Calculated properties

When PdAg5Sn2 in Pmm2 is calculated with DFT (PBE), the longest distance from Pd to its first shell of neighbours is 3.031 Å.
When PdPb4 in Ccce is calculated with DFT (PBEsol), the longest distance from Pd to its first shell of neighbours is 2.903 Å.
We ran DFT (PBEsol) on Fe2Pt3PdNi2 in Pmm2 (uniaxial [001] strain of -2.4%) and found that its longest distance from Pd to its first shell of neighbours is 2.728 Å and its mean transverse strain is 0.956 %.
We ran PBE+D3(BJ) on palladium disulfide (PdS2) in Pbca (+0.8% biaxial strain parallel to (010)) and found that its longest distance from Pd to its first shell of neighbours is 2.353 Å and its strain normal to the (010) plane is -0.229 %.
We ran DFT (PBEsol) on PtPdSe2S2 in P21/c (+0.8% biaxial strain parallel to (001)) and found that its longest distance from Pd to its first shell of neighbours is 2.425 Å and its strain normal to the (001) plane is -0.205 %.
When PtPdSi in Amm2 (+0.8% biaxial strain parallel to (001)) is calculated with DFT (PBEsol), the longest distance from Pd to its first shell of neighbours is 2.859 Å and the strain normal to the (001) plane is -1.086 %.
We ran DFT (PBE) on PdAg2Cu3Sn2 in Pm (-0.8% uniaxial strain along [100]) and found that its longest distance from Pd to its first shell of neighbours is 3.033 Å and its mean transverse strain is 0.295 %.
We ran r2SCAN meta-GGA on Ni2PdIn3 in Cmmm and found that its longest distance from Pd to its first shell of neighbours is 2.751 Å.
When BaPd2SbBi in Pmm2 is calculated with DFT (PBE), the longest distance from Pd to its first shell of neighbours is 2.825 Å.
We ran DFT (PBE) on Ag2PdSn in Pm (+2% biaxial strain parallel to (001)) and found that its longest distance from Pd to its first shell of neighbours is 3.190 Å and its strain normal to the (001) plane is -2.131 %.
We ran DFT (PBE) on CoPtPdZn in Pmm2 (+2% biaxial strain parallel to (100)) and found that its longest distance from Pd to its first shell of neighbours is 2.914 Å and its strain normal to the (100) plane is -1.357 %.
When CoPdGe2 in P21 (-3% biaxial strain in the (001) plane) is calculated with DFT (PBEsol), the longest distance from Pd to its first shell of neighbours is 3.054 Å and the strain normal to the (001) plane is 6.274 %.
We ran r2SCAN meta-GGA on Pt3PdGeSi3 in Pm (+0.5% biaxial strain in the (010) plane) and found that its longest distance from Pd to its first shell of neighbours is 3.005 Å and its strain normal to the (010) plane is -0.565 %.
When PdSeS in P21/c (-0.5% biaxial strain parallel to (001)) is calculated with rev-vdW-DF2, the longest distance from Pd to its first shell of neighbours is 2.468 Å and the strain normal to the (001) plane is 0.242 %.
When FeCoPdNi in Pmmm (uniaxial [010] strain of +3%) is calculated with DFT (PBEsol), the longest distance from Pd to its first shell of neighbours is 2.605 Å and the mean transverse strain is -1.073 %.
When PdNi3Ge2Si2 in Pm (at 10 GPa) is calculated with DFT (PBEsol), the longest distance from Pd to its first shell of neighbours is 2.940 Å and the change in volume is -5.249 %.
When Co2Pd in Immm (-1.5% biaxial strain parallel to (001)) is calculated with DFT (PBEsol), the longest distance from Pd to its first shell of neighbours is 2.585 Å and the strain normal to the (001) plane is 1.592 %.
When CoPdSbAs in Pmm2 is calculated with r2SCAN meta-GGA, the longest distance from Pd to its first shell of neighbours is 2.762 Å.
When Pt3PdSi4 in Pm (+2.4% biaxial strain parallel to (100)) is calculated with DFT (PBEsol), the longest distance from Pd to its first shell of neighbours is 2.962 Å and the strain normal to the (100) plane is -2.127 %.
When PtPdNi2Si4 in Pm (+1% biaxial strain parallel to (001)) is calculated with DFT (PBE), the longest distance from Pd to its first shell of neighbours is 2.848 Å and the strain normal to the (001) plane is -1.036 %.
We ran DFT (PBEsol) on PdZnAl6 in Pmmm (uniaxial [100] strain of -2%) and found that its longest distance from Pd to its first shell of neighbours is 2.820 Å and its mean transverse strain is 0.766 %.
We ran DFT (PBE) on PdNiGeSi in Pmn21 (+0.5% biaxial strain parallel to (100)) and found that its longest distance from Pd to its first shell of neighbours is 2.842 Å and its strain normal to the (100) plane is -0.829 %.
We ran DFT (PBE) on PdNiSi2 in P21/m (-1% biaxial strain parallel to (001)) and found that its longest distance from Pd to its first shell of neighbours is 2.884 Å and its strain normal to the (001) plane is 1.050 %.
We ran DFT (PBEsol) on Co2PtPd in Pmmm (-0.75% biaxial strain parallel to (001)) and found that its longest distance from Pd to its first shell of neighbours is 2.654 Å and its strain normal to the (001) plane is 0.518 %.